Calculated properties

the gas-phase dissociative ionization e⁻ + GeH3(OiPr) → GeH2(OiPr)⁺ + H + 2 e⁻ / CCSD(T)//ωB97X-D3(BJ) (remark: not checked against measurements) / reaction threshold energy from thermochemistry at 0 K 10.58 eV
one extra H2O molecule (intact or dissociated into two OH groups) in amorphous In-Ga-Zn-O (In:Ga:Zn = 1:4:1), at a site beside a void where it rests at charge 0 as a whole molecule, with O bonded to In at 2.24 Å / r2SCAN (remark: a learned potential made the glass; not checked against measurements, and a related check on crystals missed; one site in one model) / energy of two hydroxyls relative to the intact molecule 0.04 eV
clean AlN(10-10), gain peak (mostly the bend of NH bonded to Al and N) in the infrared difference spectrum (after less before, reacting groups only, field normal to the surface, 20 cm-1 line width) of the step N2H4(g) → N2H3* + H* (at two bonded surface atoms (bare Al and bare N)), cell area 1.2 nm² / r²SCAN+rVV10 (remark: the product may have lower forms) / harmonic vibrational frequency 1428 cm^-1
Si$_2$N$_2$O (space group Cmc2$_1$), H$_{i}$–F$_{O}$ complex, charge -1, spin 1/2, about Cs symmetry, nucleus: Si with 1 O at 1.64 Å and 3 N at 1.72 to 1.73 Å, 3.07 Å from the atom with the most spin, mean of 2 alike / DD-PBE0 on HSE06 geometries (remark: this charge is never the stable one; the isotropic part lacks core polarization) / ²⁹Si isotropic hyperfine coupling constant -21.1 MHz / axial component b of the ²⁹Si hyperfine tensor (A∥ = a + 2b) -1.30 MHz
single H2O inserted as an intact molecule or an OH pair into an a-InGaZnO$_4$ model cooled at 270 K/ps, at a site beside a void where it rests at charge 0 as two hydroxyls, with O bonded to Ga at 1.99 Å, Zn at 2.02 Å, Zn at 2.03 Å, and O bonded to Ga at 2.03 Å, In at 2.26 Å, In at 2.46 Å, Fermi level at the conduction band minimum, against water vapour / HSE06 (remark: a learned potential made the glass; not checked against measurements, and a related check on crystals missed; without dispersion; one site in one model) / E$_{form}$, charge state 0 -1.35 eV
β-Si$_3$N$_4$ (space group P6$_3$/m), Zr$_{Si}$ defect, under the most favourable growth conditions for the dopant, Δμ_Zr = -2.88 eV and Δμ_Si = -1.6 eV relative to the elemental phases / r²SCAN with HSE06 band edges (remark: not checked against measurements) / formation energy E$_f$ of the defect with charge 0 for a Fermi level at the top of the valence band 2.09 eV / formation energy E$_f$ of the defect with charge -1 for a Fermi level at the top of the valence band 6.64 eV / formation energy E$_f$ of the defect with charge -2 for a Fermi level at the top of the valence band 11.84 eV / formation energy ΔE$_f$ with the Fermi level at the center of the bandgap 2.09 eV
bare C54-TiSi2(001), C atom (in C2H6N; bonded to 3 H and N; one of 6 alike) of reacted Sn(NMe2)4 (split into C2H6NSn (on Si and Ti), 2 × C2H6N (on Ti) and C2H6N (on Si)), coverage 0.64 per nm² / PBEsol ΔSCF on r²SCAN+rVV10 geometries (remark: not checked against measurements; the thin slab distorts; the surface is metastable, as it has a lower form; other products may be lower) / vacuum-referenced C 1s binding-energy shift (using the adsorbate-free surface work function) relative to C bonded to 3 H and N in gaseous Sn(NMe2)4 -1.66 eV
transfer of an hfac ligand from adsorbed IrO(hfac) to the Ir(111) surface to leave adsorbed IrO, hfac: hexafluoroacetylacetonate / RPBE//rev-vdW-DF2 (remark: this method puts whole depositions too far uphill) / ΔE$_{rxn}$ (species adsorbed separately) -0.91 eV
H_i defect in amorphous In-Ga-Zn oxide, cation ratio In:Ga:Zn = 1:1:4, charge -1, H coordinated by 2 Zn (1.65 Å, 1.87 Å), nearest-neighbour O of H at 2.53 Å / r2SCAN (remark: a learned potential made the glass; this method's wavenumbers just missed their lab check) / highest harmonic vibrational frequency of H 1461 cm^-1 / Bader atomic charge of H -0.44 e
(2×2)-O_hcp/Ru(0001) at θ_O = 0.25, Si atom (bonded to F and 3 C) of intact adsorbed SiMe3F, 0.99 nm⁻² coverage / r²SCAN on r²SCAN+rVV10 geometries (remark: the hole is probably overscreened in this small cell) / Bader charge of Si with the core hole (hole charge included) 2.17 e / Bader electrons gained by the adsorbate upon core-hole creation (overestimates the charge transfer) 0.30
monoclinic HfO$_2$ (space group P2$_1$/c), Sn$_{Hf}$ defect, most stable geometry for each charge state / HSE06 (remark: the supercell may bias an open shell's anisotropy; not checked against measurements) / algebraically smallest eigenvalue of P$_{ij}$, the elastic dipole tensor, in the +1 charge state with E$_F$ at the valence-band edge (positive if the crystal expands) -1.4 eV / middle principal elastic dipole moment at charge +1, Fermi level at VBM (sign convention: positive expands the crystal) 1.7 eV / elastic dipole tensor, max. principal value (q = +1, E$_F$ at VBM, > 0 for expansion) 3.7 eV
Si(100)-(2×1) with the dangling bond of every dimer atom saturated by one F, C atom (in CH3; bonded to 3 H, and to Si of the surface) of reacted AlMe2Cl (split into CH3AlClF (with F from the slab, on F) and CH3 (on Si)), 0.85 nm⁻² coverage / PBEsol ΔSCF on r²SCAN+rVV10 geometries (remark: its lab check passed, but had no case like this; other products may be lower) / C 1s core-level binding energy (CLBE, from the surface's pre-adsorption vacuum level, aligned to one measured peak) 289.95 eV
Sn substituting for Ru in amorphous Ru$_{37}$Ta$_{37}$N$_{26}$, arithmetic mean over sites / r2SCAN (remark: a learned potential made the glass) / QTAIM charge of Sn 0.04 e / Bader atomic volume of Sn 17.8 Å³ / magnetic moment per Sn atom 0.0 μ_B / nearest-neighbor distance of Sn 2.63 Å
free pair of neutral gallium and silver atoms, lowest-energy electronic state found / scalar-relativistic r²SCAN / energy of the HOMO with the atoms 2.2 Å apart -4.49 eV
non-crystalline In–Ga–Zn oxide with [In]:[Ga]:[Zn] = 4:1:1, Ga atom (bonded to 4 O; 3.78 Å from the defect) at interstitial H (charge -1; as H on metal; nearest metals Zn at 1.7 Å, Ga at 1.7 Å, Zn at 2.3 Å, Zn at 2.7 Å and Ga at 3.1 Å) / r2SCAN (remark: such values missed their lab check; a learned potential made the glass; usually not the lowest form at this charge) / C_Q(⁷¹Ga) 19.0 MHz / electric field gradient asymmetry parameter 0.80
one V atom on a substrate-free 1T-SnS$_2$ single layer with an isolated S vacancy in the upper atomic plane of S, transition-state structure for through-plane migration across the sheet / r²SCAN+rVV10 / deformation energy, E$_{def}$, of the 2D sheet 1.40 eV